Computed values

r2SCAN+rVV10 run on rhodium(001)/rutile-type iridium oxide (100) finished: work of separation W_sep = 3.40 J/m^2, work of adhesion (capped at twice the metal surface energy) = 3.40 J/m^2, wetting angle = 84 °, interface spacing = 1.56 Å
r2SCAN+rVV10 run on hexagonal Hf3Al3C5(0001)/monoclinic titanium trisulfide (001) interface (remark: this method failed a lab check: work of separation) finished: work of separation W_sep = 2.15 J/m^2
r2SCAN+rVV10 run on orthorhombic AlGaN2(010) [wurtzite (10-10)]/monoclinic arsenic telluride (100) interface finished: work of separation W_sep = 0.35 J/m^2, shortest nearest-neighbour distance across the interface = 2.70 Å, interface dipole (ID) = 0.51 eV
r2SCAN+rVV10 run on orthorhombic lead bromide (001)/rhombohedral RbLaO2(10-14) interface finished: work of separation W_sep = 0.63 J/m^2, shortest nearest-neighbour distance across the interface = 2.22 Å, interface dipole (ID) = 1.95 eV